DFT results

| compound | space group | method | remark | result |
|---|---|---|---|---|
| α-Pt2Si(101)/eulytite-type Bi4Ge3O12(110) interface | - | r²SCAN+rVV10 with HSE06 band edges | this method failed a lab check: a barrier's change between two metals on one substrate | n-type Schottky barrier height 2.60 eV; p-type Schottky barrier height 1.98 eV |
| F-43m BeSe(110) on Pna21 BeSiN2(010) | - | r²SCAN+rVV10 with HSE06 band edges | - | barrier height for holes going from BeSe to BeSiN2 1.72 eV; barrier height for electrons going from BeSiN2 to BeSe -1.45 eV |
| monolayer PtSe2 contacted by Os(10-10) | - | r²SCAN+rVV10 | the sheet didn't stay whole | work of adhesion W_adh for rigid separation 2.09 J/m2; height of the monolayer above the substrate surface 2.09 Å; WF of the contact 5.18 eV; vacuum level change (sheet-covered minus bare surface) -0.0884 eV |
| fcc Ag(100)/anti-bixbyite Mg3P2(110) interface | - | r²SCAN+rVV10 with HSE06 band edges | this method failed a lab check: a barrier's change between two metals on one substrate | n-type Schottky barrier height 0.662 eV; p-type Schottky barrier height 1.57 eV |
| ScTi9N9 | No. 2 | r2SCAN | - | average volume per atom 10 Å3/atom |
| fcc Ag(100)/cubic NaF(100) interface | - | r²SCAN+rVV10 | - | shortest nearest-neighbour distance across the interface 2.85 Å; dipole-induced potential shift at the interface 1.07 eV |
| ZrSeS/MoSSe bilayer | - | r²SCAN+rVV10 | - | binding energy between the layers 15.6 meV/Å²; vdW gap width 3.45 Å; interface dipole (ID) 0.0711 eV |
| hexagonal Ti(0001)/antifluorite Rh2P(111) interface | - | r²SCAN+rVV10 | - | work of separation 4.39 J/m2; shortest nearest-neighbour distance across the interface 2.26 Å; Φ(Ti) − Φ(Rh2P) -0.0101 eV |
| hexagonal WS2(0001) deposited on cubic Cu3VS4(110) | - | r²SCAN+rVV10 with HSE06 band edges | - | barrier height for holes going from WS2 to Cu3VS4 -0.400 eV; barrier height for electrons going from Cu3VS4 to WS2 -0.897 eV |
| hexagonal MoS2(0001)/orthorhombic perovskite NaMgF3(010) interface | - | r²SCAN+rVV10 | - | work of separation 0.328 J/m2; shortest nearest-neighbour distance across the interface 2.94 Å; dipole-induced potential shift at the interface 0.0196 eV |
| cubic Laves phase PrPt2(100)/stannite Ag2ZnSnS4(001) interface | - | r²SCAN+rVV10 | this method failed a lab check: work of separation | work of separation 2.53 J/m2 |
| monolayer SnSe2 contacted by Ir(111) | - | r²SCAN+rVV10 with HSE06 band edges | the sheet didn't stay whole; this method failed a lab check: a barrier's change between two contacts, against spectra | n-type Schottky barrier height 0.465 eV; p-type Schottky barrier height 0.970 eV |